a near-interface V_Si at SiO2/relaxed Si0.25Ge0.75(001) (1.0 Å into the Si0.25Ge0.75 from interface 1, at a site bonded to 1 Ge + 1 O + 2 Si) was studied in HSE06 hybrid DFT (remark: one site in one model; one charge is only metastable; a nearby site is lower; a lower state of another sort isn't counted; includes a wider rearrangement of the stack; its rebonding leaves an atom further out short of a bond; this method missed its lab check), where its ε_vert(+1→0) − E_VBM(Si0.25Ge0.75) equals 0.08 eV, its lattice relaxation energy following the vertical +1 → 0 transition equals 0.45 eV and its ΔQ between the relaxed geometries of charge states +1 and 0 equals 5.4 amu^½ Å.